Computed values

* monoclinic Na2Cr2SbS6 (#12): r²SCAN E_VBM − E_VBM(opposite spin) 1.08 eV, fully spin-polarised energy range at the bottom of the conduction band 1.27 eV
* La2Pd3Ga4Si (P-4m2): r²SCAN 400–700 nm absorption cross section per volume of a sphere in water in the small-particle limit 20 μm²/μm³, 700–1350 nm absorption cross section per volume of a sphere in water in the small-particle limit 5.5 μm²/μm³
* monoclinic Na3ErSb2Te6 (#12): r2SCAN+rVV10 shifted to the HSE06 gap long-wavelength index of refraction 3.41, optical dielectric constant 11.6, RI at 589 nm 6.09, optical birefringence (λ → ∞) 0.479, birefringence value (Δn) at λ = 589 nm 3.270, direct absorption onset at α = 1 μm⁻¹ 2.05 eV
* Ti4RhN2 (Cmcm): r²SCAN closest Ti–N contact distance 2.08 angstrom, closest Ti–Rh contact distance 2.48 angstrom
* rhombohedral TlBi2InO6 (#146): r²SCAN electron occupation of the 2p subshell per oxygen atom 4.9, occupied O 2p band centre relative to the VBM -2.27 eV
* monoclinic PbMoCl6 (#15): r2SCAN+U+rVV10 effective mass of holes at 3° to the bc-plane normal 2.6 mₑ, hole effective mass along the b axis 4.2 mₑ, mh at 3° to [001] 21 mₑ
* tetragonal Fe3Pt (#139): r²SCAN CIELAB lightness 82, a* (CIELAB colour) 2, CIELAB b* (+ yellow, − blue) 2, CIELAB chroma 3
* TiAuAl (P63/mmc): r²SCAN average partial charge on titanium by Bader partitioning 1.29 e, average partial charge on gold by Bader partitioning -2.82 e, average partial charge on aluminum by Bader partitioning 1.53 e
* tetragonal CsTlTcF6 (#102): r²SCAN magnitude of the Tc spin magnetic moment with spin-orbit coupling 1.73 μB, total spin magnetic moment with spin-orbit coupling 2.99 μB per formula unit
* orthorhombic Pt2GaGe (#59): r²SCAN width of the energy range where the principal components of Re ε differ in sign 0.25 eV, average imaginary part of the interband relative permittivity (800–2500 nm) 13
* Ac5Bi2O10Cl (C2/m): r²SCAN mean Bi Bader volume 21.6 Å3, mean Ac Bader volume 22.9 Å3, mean O Bader volume 16.3 Å3, mean Cl Bader volume 31.4 Å3
* orthorhombic SrCaCd2O4 (#65): r²SCAN hole effective mass along the b axis 0.49 mₑ, c-axis hole mass mh,c 1.8 mₑ, m*h,a 1.8 mₑ
* tetragonal TaNb5Sb2 (#115): r²SCAN ε2^inter(3 eV) 22, ε2^inter(5 eV) 9.7
* rhombohedral CaIn2P2 (#166): r2SCAN+rVV10 computed bandgap 0.82 eV
* orthorhombic YBiSn2O7 (#74): r2SCAN shifted to the HSE06 gap+SOC long-wavelength index of refraction 2.14, optical dielectric constant 4.60, RI at 589 nm 2.21, optical birefringence (λ → ∞) 0.021, birefringence value (Δn) at λ = 589 nm 0.027, Abbe number (νd) 22
* La4Mg (I4/m): r²SCAN (remark: metallic, and in good metals electrons carry most of the heat) bulk modulus divided by modulus of rigidity 1.84, longitudinal elastic wave velocity (vl) 2.95 km s⁻¹, transverse wave speed cT 1.66 km s⁻¹, average elastic wave velocity vm 1.84 km s⁻¹, ΘD 169 K, κph,min 0.33 W/mK